formula; symmetry; theory; remark; net moment [μB per atom]
Gd3Co7Ni2B6; Cmmm; r²SCAN; the magnetic order is undecided; 1.11
BaThN2; #194; r²SCAN; -; 0.00